Calculations on a nearest-neighbor Si<sub>Al</sub>–Si<sub>Al</sub> pair in theta-alumina (charge -1, spin 1/2, on the Al site with 4 O at a mean 1.77 Å and the Al site with 6 O at a mean 1.93 Å, about Cs symmetry, nucleus: Al with 6 O at 1.82 to 2.05 Å, 4.78 Å from the atom with the most spin) with HSE06 (remark: this charge is never the stable one; the isotropic part lacks core polarization) yield an isotropic ²⁷Al HFCC of 35.1 MHz and an axial part b of the aluminum-27 hyperfine interaction (A∥ = A<sub>iso</sub> + 2b) of 1.77 MHz.
With PBEsol on HSE06 geometries, we obtain for Be on Al's site next to C on N's site in wurtzite AlN (P63mc) (charge +1, spin 1/2, about Cs symmetry, nucleus: Al with 4 N at 1.87 to 2.02 Å, 3.0 Å from the atom with the most spin, mean of 2 alike) (remark: this charge is never the stable one; the isotropic part lacks core polarization) an isotropic ²⁷Al HFCC of 33.3 MHz and an axial part b of the aluminum-27 hyperfine interaction (A∥ = A<sub>iso</sub> + 2b) of 4.14 MHz.